First-principles data

With r²SCAN+rVV10, we obtain for an orthorhombic (Pca2_1) Hf0.5Zr0.5O2(001) ferroelectric capacitor with O-terminated RuO2(100) electrodes at zero bias (10 cation planes thick, ordered alloy, rutile RuO2 strained to fit the film, abrupt single-domain model, polarization counted from cubic fluorite, at the interface that the polarization points toward) (remark: not checked against measurements; the film reconstructed here) a 2D density of Zr(film)···O(electrode) close contacts of 6.3 per nm², a min. contact length (film Zr to electrode O) of 2.03 Å, a mean interfacial bond length between film Zr and electrode O of 2.18 Å, a 2D density of Hf(film)···Ru(electrode) close contacts of 7.6 per nm², a min. contact length (film Hf to electrode Ru) of 2.67 Å and a mean interfacial bond length between film Hf and electrode Ru of 3.33 Å.